{"formula": "oxygen vacancy with incorporated fluorine near the interface between amorphous SiO2 and the amorphous InGaZnO4 beneath it", "case": "1.2 Å deep in a-InGaZnO4, measured from interface 2", "xc": "HSE06", "remark": "one site in one model; not checked against measurements", "binding energy relative to interstitial F 5.1 Å into amorphous InGaZnO4, bound positive, Fermi level at the amorphous InGaZnO4 conduction band edge [eV]": 1.48}